compound & space group & case & method & remark & transverse orbital magnetoresistance Δρ/ρ (averaged over three axes, with field times mean free path at 100 T nm) [%] & transverse orbital magnetoresistance Δρ/ρ (averaged over three axes, with field times mean free path at 1000 T nm) [%] & longitudinal orbital magnetoresistance Δρ/ρ (averaged over three axes, with field times mean free path at 100 T nm) [%] & longitudinal orbital magnetoresistance Δρ/ρ (averaged over three axes, with field times mean free path at 1000 T nm) [%] \\
\hline
HfGa & Pbcm & r2SCAN-relaxed structure, c < b < a & r²SCAN + Boltzmann transport with a constant mean free path & not checked against measurements & 2.7 & 65 & 1.2 & 19 \\
Ca2Ni3Ge2 & Pmma & r²SCAN geometry, b < c < a setting & r²SCAN + Boltzmann transport with a constant mean free path & not checked against measurements & 2.4 & 54 & 1.3 & 17 \\
Li2AuBi & F-43m & cell and coordinates from the r²SCAN meta-GGA & PBEsol + Boltzmann transport with a constant mean free path & not checked against measurements; the lattice has imaginary phonons at 295 K in one or more functionals & 3.3 & 93 & 3.2 & 63 \\
PdAl & P213 & r2SCAN structure & PBEsol + Boltzmann transport with a constant mean free path & not checked against measurements & 1.7 & 64 & 0.61 & 15 \\
NiAsSe & P213 & r2SCAN structure & r²SCAN + spin-orbit coupling + Boltzmann transport with a constant mean free path & not checked against measurements & 1.8 & 47 & 0.60 & 18 \\
CsCl-type LuHg & - & cell and coordinates from the r²SCAN meta-GGA & PBEsol + Boltzmann transport with a constant mean free path & not checked against measurements & 1.1 & 24 & 0.21 & 4.4 \\
SrZnSi & P6_3/mmc & cell and coordinates from the r²SCAN meta-GGA & PBEsol + Boltzmann transport with a constant mean free path & not checked against measurements & 1.6 & 61 & 0.068 & 1.6 \\
CuAl2-type dichromium boride & - & cell and coordinates from the r²SCAN meta-GGA & HSE06 + Boltzmann transport with a constant mean free path & not checked against measurements; the lattice has imaginary phonons at 295 K in one or more functionals & 2.0 & 40 & 1.0 & 16 \\
Nb7As4 & C2/m & r2SCAN structure, axes b < c < a & r²SCAN + Boltzmann transport with a constant mean free path & not checked against measurements & 6.0 & 110 & 3.6 & 52 \\
BaNb7O9 & P4/mmm & cell and coordinates from the r²SCAN meta-GGA & HSE06 + Boltzmann transport with a constant mean free path & not checked against measurements & 2.5 & 83 & 1.4 & 25 \\
LaAg2Si2 & I4/mmm & cell and coordinates from the r²SCAN meta-GGA & HSE06 + Boltzmann transport with a constant mean free path & not checked against measurements & 0.69 & 20 & 0.47 & 15 \\
BaHg & Pm-3m & cell and coordinates from the r²SCAN meta-GGA & r²SCAN + Boltzmann transport with a constant mean free path & not checked against measurements & 0.36 & 23 & 0.051 & 2.0 \\
ThCr2Si2-type BaRu2As2 & - & cell and coordinates from the r²SCAN meta-GGA & HSE06 + Boltzmann transport with a constant mean free path & not checked against measurements & 0.43 & 22 & 0.14 & 4.3 \\
Zr5AlSb3 & P6_3/mcm & cell and coordinates from the r²SCAN meta-GGA & r²SCAN + Boltzmann transport with a constant mean free path & not checked against measurements & 5.6 & 110 & 2.7 & 27 \\
LaAg2 & Imma & r2SCAN structure, axes a < b < c & HSE06 + Boltzmann transport with a constant mean free path & not checked against measurements & 2.8 & 68 & 0.92 & 19 \\
Pd3TlH & Pm-3m & cell and coordinates from the r²SCAN meta-GGA & LAK + Boltzmann transport with a constant mean free path & not checked against measurements & 1.2 & 49 & 0.15 & 3.4 \\
ScIrGe & Pnma & after r2SCAN structural relaxation, unit cell with b < a < c & LAK + Boltzmann transport with a constant mean free path & not checked against measurements & 1.2 & 49 & 0.42 & 8.9 \\
TiIr & P4/mmm & cell and coordinates from the r²SCAN meta-GGA & HSE06 + Boltzmann transport with a constant mean free path & not checked against measurements; the lattice has imaginary phonons at 295 K in one or more functionals & 0.35 & 15 & 0.094 & 2.9 \\
cementite-type Pd3Si & - & r2SCAN cell and atomic positions, with b > a > c & HSE06 + Boltzmann transport with a constant mean free path & not checked against measurements & 3.0 & 86 & 1.8 & 31 \\
LaRuSi2 & P2_1/m & after r2SCAN structural relaxation, unit cell with b < a < c & HSE06 + Boltzmann transport with a constant mean free path & not checked against measurements & 1.1 & 31 & 0.61 & 14 \\
AuCu3-type LaPb3 & - & cell and coordinates from the r²SCAN meta-GGA & LAK + Boltzmann transport with a constant mean free path & not checked against measurements & 2.8 & 54 & 1.8 & 28 \\
ZrBeSi & P6_3/mmc & cell and coordinates from the r²SCAN meta-GGA & HSE06 + Boltzmann transport with a constant mean free path & not checked against measurements & 10 & 190 & 6.7 & 68 \\
KSn2 & P63/mmc & r2SCAN structure & PBEsol + Boltzmann transport with a constant mean free path & not checked against measurements & 2.2 & 51 & 0.94 & 17 \\
monoclinic cobalt monogermanide & - & r²SCAN geometry, b < c < a setting & LAK + Boltzmann transport with a constant mean free path & not checked against measurements & 0.60 & 19 & 0.34 & 11 \\
SrPtSb & P-6m2 & cell and coordinates from the r²SCAN meta-GGA & PBEsol + Boltzmann transport with a constant mean free path & not checked against measurements; without dispersion, so weakly bound layers or chains may lie too far apart & 0.14 & 8.5 & 0.038 & 2.1 \\
NbNiAs & Pnma & r2SCAN structure, axes b < a < c & r²SCAN + spin-orbit coupling + Boltzmann transport with a constant mean free path & not checked against measurements & 8.0 & 210 & 3.4 & 34 \\
Pt2Si3 & P63/mmc & r2SCAN structure & PBEsol + Boltzmann transport with a constant mean free path & not checked against measurements & 1.5 & 32 & 0.57 & 9.9 \\
Li2PdH2 & I4/mmm & cell and coordinates from the r²SCAN meta-GGA & r²SCAN + spin-orbit coupling + Boltzmann transport with a constant mean free path & not checked against measurements & 0.93 & 42 & 1.1 & 52 \\
YPdZn & Pnma & after r2SCAN structural relaxation, unit cell with b < a < c & r²SCAN + Boltzmann transport with a constant mean free path & not checked against measurements & 2.0 & 49 & 0.96 & 18 \\
B2 ScAl & Pm-3m & cell and coordinates from the r²SCAN meta-GGA & PBEsol + Boltzmann transport with a constant mean free path & not checked against measurements & 0.30 & 27 & 0.008 & 0.17 \\
ScRh6P4 & P-6 & cell and coordinates from the r²SCAN meta-GGA & HSE06 + Boltzmann transport with a constant mean free path & not checked against measurements & 1.5 & 31 & 0.71 & 12 \\
LuB2C2 & P4/mbm & cell and coordinates from the r²SCAN meta-GGA & LAK + Boltzmann transport with a constant mean free path & not checked against measurements & 0.86 & 20 & 0.29 & 9.2 \\